## FeB-type HfSi (Pnma), (210) surface, ending in Si over Hf
DFT (r2SCAN) results
E_vac − EF: 4.16 eV